Calculated properties

gaseous Si(CH2Ph)F3, name: (benzyl)trifluorosilane; ωB97M-V//ωB97X-D3(BJ) (remark: not checked against measurements); vertical ionization energy 9.06 eV; adiabatic ionization energy 8.77 eV
gaseous Si(tBu)Cl3, name: (tert-butyl)trichlorosilane; ωB97M-V//ωB97X-D3(BJ) (remark: not checked against measurements); vertical ionization energy 10.40 eV; adiabatic ionization energy 9.45 eV; anion vertical detachment energy 2.22 eV
gaseous GeMe2Br, name: bromodimethylgermanium; r2SCAN-D4//ωB97X-D3(BJ) (remark: not checked against measurements); vertical ionization energy 7.91 eV; adiabatic ionization energy 6.94 eV; vertical electron affinity 1.16 eV; adiabatic electron affinity 2.00 eV; anion vertical detachment energy 2.55 eV
gaseous In(OH)2, name: dihydroxoindium; r2SCAN-D4//ωB97X-D3(BJ) (remark: not checked against measurements); vertical ionization energy 8.60 eV; adiabatic ionization energy 7.81 eV; vertical electron affinity 1.76 eV; adiabatic electron affinity 2.27 eV; anion vertical detachment energy 2.54 eV
gaseous TeMe(NHMe), name: methyl(methylamido)tellurium; PBE0-D3(BJ)//ωB97X-D3(BJ) (remark: not checked against measurements); vertical ionization energy 7.90 eV; adiabatic ionization energy 7.22 eV
gaseous MoCl(CO)2, name: dicarbonylchloromolybdenum; ωB97M-V//ωB97X-D3(BJ) (remark: not checked against measurements; a ground state's spin is unsure); vertical ionization energy 8.42 eV; adiabatic ionization energy 7.79 eV; vertical electron affinity 1.93 eV; adiabatic electron affinity 2.27 eV
gaseous HfCl3(NEt2), name: trichloro(diethylamido)hafnium; B2GP-PLYP-D3(BJ)//ωB97X-D3(BJ) (remark: not checked against measurements); vertical ionization energy 8.99 eV; adiabatic ionization energy 8.37 eV; adiabatic electron affinity 0.52 eV; anion vertical detachment energy 1.47 eV
gaseous AlMe3(thf), name: trimethyl(tetrahydrofuran)aluminium; r2SCAN-D4//ωB97X-D3(BJ) (remark: not checked against measurements); vertical ionization energy 8.27 eV; adiabatic ionization energy 7.42 eV
gaseous MgH(NH2), name: amidohydridomagnesium; CCSD(T)//ωB97X-D3(BJ) (remark: not checked against measurements); vertical ionization energy 8.88 eV; adiabatic ionization energy 8.59 eV
gaseous Zr(SiCl3)Cl3, name: trichloro(trichlorosilyl)zirconium; PBE0-D3(BJ)//ωB97X-D3(BJ) (remark: not checked against measurements); vertical ionization energy 9.58 eV; adiabatic ionization energy (the cation is rearranged) 8.71 eV; vertical electron affinity 1.91 eV; adiabatic electron affinity 2.38 eV; anion vertical detachment energy 2.82 eV
gaseous CH3, name: methyl radical; r2SCAN-D4//ωB97X-D3(BJ) (remark: not checked against measurements); vertical ionization energy 10.12 eV; anion vertical detachment energy 0.21 eV
gaseous GeBr4, name: germanium tetrabromide; CCSD(T)//ωB97X-D3(BJ); vertical ionization energy 10.87 eV
gaseous Ru(MeCp)H, name: hydrido(methylcyclopentadienyl)ruthenium; B2GP-PLYP-D3(BJ)//ωB97X-D3(BJ) (remark: not checked against measurements); vertical ionization energy 7.32 eV; adiabatic ionization energy 7.00 eV; vertical electron affinity 0.38 eV
gaseous HfCl2(NEtMe), name: dichloro(ethylmethylamido)hafnium; B2GP-PLYP-D3(BJ)//ωB97X-D3(BJ) (remark: not checked against measurements); vertical ionization energy 6.88 eV; adiabatic ionization energy (the cation is rearranged) 6.37 eV; vertical electron affinity 0.78 eV; adiabatic electron affinity 0.84 eV; anion vertical detachment energy 1.02 eV
gaseous SiH3Cl, name: chlorosilane; PBE0-D3(BJ)//ωB97X-D3(BJ); vertical ionization energy 11.42 eV; adiabatic ionization energy 11.04 eV
gaseous Mo(C2H4), name: (ethylene)molybdenum; CCSD(T)//ωB97X-D3(BJ) (remark: not checked against measurements); vertical ionization energy 7.02 eV; adiabatic ionization energy 6.43 eV; vertical electron affinity 0.57 eV
gaseous TiCp2Me2, name: bis(cyclopentadienyl)dimethyltitanium; B2GP-PLYP-D3(BJ)//ωB97X-D3(BJ) (remark: not checked against measurements); vertical ionization energy 8.24 eV; adiabatic ionization energy 7.51 eV; vertical electron affinity 0.07 eV; adiabatic electron affinity 0.44 eV; anion vertical detachment energy 0.46 eV
gaseous O2, name: oxygen; B2GP-PLYP-D3(BJ)//ωB97X-D3(BJ) (remark: not checked against measurements); vertical ionization energy 12.38 eV; anion vertical detachment energy 0.67 eV
gaseous MoH2Cl, name: chlorodihydridomolybdenum; ωB97M-V//ωB97X-D3(BJ) (remark: not checked against measurements); vertical ionization energy 8.97 eV; adiabatic ionization energy (the cation is rearranged) 8.04 eV; vertical electron affinity 1.19 eV; adiabatic electron affinity 1.96 eV; anion vertical detachment energy 2.59 eV
gaseous Mg(OH)(OiPr), name: hydroxo(isopropoxo)magnesium; ωB97M-V//ωB97X-D3(BJ) (remark: not checked against measurements); vertical ionization energy 9.38 eV; adiabatic ionization energy 8.89 eV; adiabatic electron affinity 0.26 eV; anion vertical detachment energy 1.02 eV
gaseous SnH3Ph, name: trihydrido(phenyl)tin; CCSD(T)//ωB97X-D3(BJ) (remark: not checked against measurements); vertical ionization energy 9.28 eV; adiabatic ionization energy 8.96 eV
gaseous Ta(CH2Ph)Cl4, name: (benzyl)tetrachlorotantalum; r2SCAN-D4//ωB97X-D3(BJ) (remark: not checked against measurements); vertical ionization energy 8.62 eV; adiabatic ionization energy 7.97 eV; vertical electron affinity 1.80 eV; adiabatic electron affinity 2.08 eV; anion vertical detachment energy 2.26 eV
gaseous (CF3CO)2O, name: trifluoroacetic anhydride; B2GP-PLYP-D3(BJ)//ωB97X-D3(BJ); vertical ionization energy 11.94 eV; adiabatic ionization energy 11.26 eV; adiabatic electron affinity 1.23 eV
gaseous MoO2(acac), name: (acetylacetonato)dioxomolybdenum; PBE0-D3(BJ)//ωB97X-D3(BJ) (remark: not checked against measurements); vertical ionization energy 7.66 eV; adiabatic ionization energy 7.12 eV; vertical electron affinity 1.17 eV